Calculated properties

tetragonal Ba<sub>3</sub>Si<sub>2</sub>O<sub>5</sub>Br<sub>4</sub> (space group #90) by HSE → calculated E<sub>g</sub>^dir 5.52 eV, calculated band gap in the presence of spin-orbit coupling 5.49 eV
NaCl-type BaO by LDA → calculated E<sub>g</sub>^dir 1.69 eV [experiment: smallest direct gap 3.98 eV (NaCl type, single crystal, 2 K, direct gap at X point)]